Calculated properties

Formula; Case; Method; Remark; Arrhenius parameter Ea for the rate constant from the adsorbed state at 250 °C [eV]; log10 of the rate constant from the adsorbed state in s⁻¹ at 250 °C; log10 kr (reverse reaction, kr in s⁻¹) at 250 °C; Arrhenius activation energy for product desorption into the gas phase at 250 °C [eV]; log10 k in s⁻¹ for the product desorption step at 250 °C; log10 of the reactive sticking probability at 250 °C
a-SiO₂ slab with 4.1 surface OH per nm²; "reaction C8H11O2Si* + H2 → C8H12O2Si + H* at a full inhibitor layer of trimethoxy(phenyl)silane (bound by SiPh(OMe)3 + H* → SiC8H11O2* + CH4O; 2.1 per nm²), 1.45 nm² cell, gas at 10 Pa"; transition-state theory on HSE06-D3(BJ)//r2SCAN+rVV10; "r2SCAN+rVV10 missed its lab check on layers' densities and losses; one patch of a glass that a learned potential made; the slab has a lower form"; 2.55; -15.5; -0.5; 0.69; 12.3; -27.7